- Br2Cl [C2]: r2SCAN+D4 ρ_calc 3.44 g cm⁻³, energy above the convex hull of competing phases 14 meV/atom
- Th2Ag [I4/mcm]: r2SCAN superconducting gap variation over the Fermi surface (r2SCAN) 23 %, clean-limit coherence length (r2SCAN) 68 nm, clean-limit London penetration depth (r2SCAN) 66 nm, product λ⟨ω²⟩ of EPC constant and mean square phonon frequency 62 meV², logarithmic moment ω_log of the Eliashberg spectral function at the r2SCAN level 7.6 meV